Calculated properties

compound  symmetry  system  method  result  lab value
Ba2Ag4Zn2SiGe  Pmn21  2 + 2 superlattice  r²SCAN  electronic density of states near the Fermi level (within about 0.4 eV) 0.332 states/eV per atom  -
MoCo₂Ga  I4/mmm  -  r²SCAN  net magnetic moment μ 0.27 μ_B/atom  -
Mo₂Ag₂CuAl₃  P4mm  -  PET-MAD-S 1.6 (machine-learned potential)  enthalpy of formation 0.11 eV per atom  -
cubic Laves phase HfCr₂  -  -  PBEsol+DMFT  calculated band gap 0.00 eV  -
DyVO₄ (dysprosium vanadate)  I4₁/amd  -  GGA-PBEsol  maximum site-projected spin moment 4.858 μ_B  ordered moment = 9 μB (for Dy, 1.85 K)
Ta2AsP  Imm2  1 + 1 superlattice  DFT-LDA  electronic density of states near the Fermi level (within about 0.4 eV) 0.207 states/eV per atom  -
Pb3SnSe2Te2  Cm  -  PBE0  calculated band gap 1.49 eV  -
LaYRh2In4  C2/m  2 + 2 superlattice  r²SCAN  nearest-neighbor distance averaged over La atoms 2.702 Å; nearest-neighbor distance averaged over Y atoms 2.831 Å  -